Calculated properties

* Cd3Zn2Te5 (I-4m2): PET-MAD-S 1.6 (machine-learned potential) lowest Γ-point phonon frequency excluding acoustic modes (imaginary reported as negative) 30.91 cm⁻¹
* hexagonal SrPdSb (P-6m2), +3% strain along [1-100], no Poisson relaxation: rev-vdW-DF2 (remark: doubtful) strain energy 8.712 meV atom⁻¹
* NbSbP2O10 (P4mm), +1.6% biaxial strain in the (001) plane: DFT-r2SCAN calculated min. direct gap 1.885 eV
* SrBa3S4 (P4/mmm): LMBJ directionally averaged hole effective mass (harmonic mean) 0.776 m_0
* trigonal RbLiTiF<sub>6</sub> (P312): DFT-r2SCAN enthalpy of formation -3.51 eV per atom
* monoclinic In<sub>2</sub>ScAsS<sub>3</sub> (Cm): SCAN+rVV10 average electron effective mass 0.20 m_0
* hexagonal TiWInC (P-6m2): DFT (LDA) volume 14.1 Å³/atom
* tetragonal ZrTiSi (I4/mmm), +1.2% equibiaxial strain in (001): DFT (LDA) DOS within ~0.2 eV of E<sub>F</sub> 0.898 states/eV per atom, strain energy 4.539 meV atom⁻¹, average in-plane normal stress (+ tensile, − compressive) 3.529 GPa
* tetragonal NaCuGaBO<sub>4</sub> (I-4): DFT-PBEsol (remark: doubtful: the gap is so narrow that the bands may be inverted) average electron effective mass 0.39 m_0
* trigonal V<sub>2</sub>TiSiC<sub>4</sub> (P3m1): DFT (LDA) volume 11.1 Å³/atom
* MgCdHgZnS4 (Pm): MACE-MPA-0 (machine-learned potential) (remark: without LO-TO splitting) highest Γ-point phonon frequency 323 cm⁻¹
* monoclinic GaAl<sub>5</sub>P<sub>5</sub>As (Cm), at a pressure of 2 GPa: DFT-r2SCAN (remark: without LO-TO splitting) highest Γ-point phonon frequency 460 cm⁻¹
* hexagonal TiNiIn (P6<sub>3</sub>/mmc): DFT-r2SCAN ρλ product along [001] 4.657 10⁻¹⁶ Ω m²
* cubic Fr<sub>2</sub>NaGaF<sub>6</sub> (Fm-3m), lattice parameters set to Fr<sub>2</sub>NaInF<sub>6</sub> values: DFT-HSE06 calculated min. direct gap 7.553 eV
* tetragonal Fe<sub>4</sub>Pd<sub>5</sub> (I4/mmm): EAM (force field) (remark: doubtful: the cell is unstable against strain in DFT) arithmetic mean of the Voigt and Reuss shear moduli 56.21 GPa, Hill Young's modulus E<sub>H</sub> 152.8 GPa, C<sub>11</sub> 277.0 GPa, C<sub>12</sub> 101.2 GPa, C<sub>13</sub> 158.9 GPa, C<sub>33</sub> 229.9 GPa
* tetragonal NaCa<sub>2</sub>AsO (P4/mmm): DFT (LDA) volume 18.4 Å³/atom
* Ca4N2HCl (R-3m): r²SCAN+D3(BJ)-ATM total (electronic + ionic) dielectric constant 13.4
* trigonal ordered Cd<sub>0.5</sub>Mg<sub>0.5</sub>S<sub>0.25</sub>Te<sub>0.75</sub> (P3m1): DFT-r2SCAN volume 31.7 Å³/atom
* rhombohedral iron monosilicide (R-3m): DFT-r2SCAN volume 10.2 Å³/atom
* YMn2Hg (R3m): DFT-PBEsol (remark: doubtful) volume 19.1 Å³/atom
* tetragonal Hf<sub>2</sub>CrRh (P4/mmm): r²SCAN+rVV10 net magnetic moment μ 0.27 μ_B/atom
* monoclinic ordered KCuSe<sub>0.5</sub>S<sub>0.5</sub> (C2/m): DFT-PBEsol average electron effective mass 0.09 m_0
* CsLiZnTe2 (I-4m2): r²SCAN+D3(BJ) calculated min. direct gap 2.107 eV
* Fr2PdPtO4 (Amm2): DFT-PBEsol DOS within ~0.4 eV of E<sub>F</sub> 0.733 states/eV per atom, highest Gamma-point phonon wavenumber of the calculated cell 616.6 cm⁻¹, FrPtO<sub>2</sub>–FrPdO<sub>2</sub> mixing energy (Cmcm endmembers as reference) -3.017 meV atom⁻¹
* Na2InAlSeS3 (P1): PET-OMAD-S (machine-learned potential) bulk modulus B 28 GPa
* SrCaCu2 (Fm-3m): DFT-PBEsol volume 23.3 Å³/atom
* monoclinic ZrTaSi<sub>2</sub>O<sub>7</sub> (C2): DFT-PBEsol (remark: doubtful: a missing or small moment may come from starting with too little spin, or none) DOS within ~0.4 eV of E<sub>F</sub> 0.253 states/eV per atom
* tetragonal VPtAl<sub>2</sub> (P4/mmm): vdW-DF2 (remark: without LO-TO splitting) highest Γ-point phonon frequency 327 cm⁻¹
* monoclinic ordered Cd<sub>0.25</sub>Zn<sub>0.75</sub>Se<sub>0.25</sub>Te<sub>0.5</sub>S<sub>0.25</sub> (Pm): DFT (LDA) enthalpy of formation -0.52 eV per atom
* rhombohedral ordered PbS<sub>0.5</sub>Te<sub>0.5</sub> (R-3m), at a pressure of 2 GPa: DFT-HSE06 calculated electronic band gap 0.84 eV
* monoclinic Ag<sub>2</sub>CdGeSe<sub>3</sub>Te (Cm): vdW-DF2 (remark: without LO-TO splitting) highest Γ-point phonon frequency 214 cm⁻¹
* tetragonal aluminium phosphide (P4<sub>2</sub>/mnm), +1.5% equibiaxial strain in (100): PET-OMat-S+D3(BJ) (machine-learned potential) strain energy 0.679 meV atom⁻¹, average in-plane normal stress (+ tensile, − compressive) 1.489 GPa